Simulation summary

Q: What does rev-vdW-DF2//r2SCAN+rVV10 give for 3-hexyne adsorbed on dried amorphous SiO2, with strained, exposed Si and 1.4 free OH per nm² (coverage 0.69 per nm², reacted: 1 of its C on 1 Si, 1 of its C on 1 O, inserted into a surface bond, and in the surface 1 Si-O bond opened) (remark: the same calculation in r2SCAN+rVV10 missed its lab check; one small patch, and a learned potential made the glass; the surface is metastable, as it has a lower form; other products may be lower)?
A: The reactive adsorption energy from the gas (negative if exothermic) is -1.89 eV.

Q: What does vdW-DF2 give for BuSH adsorbed on Mo(110), with half a layer of O in threefold hollows (2×1) (coverage 0.89 per nm², reacted: split into C4H9S (on Mo) and H (on Mo), 1 S-H bond opened) (remark: not checked against measurements; other products may be lower)?
A: The reactive adsorption energy from the gas (negative if exothermic) is -1.52 eV.